First-principles data

pentatitanium trisilicide on InGaAs2(001) by DFT-r2SCAN → interfacial energy 0.49 J/m2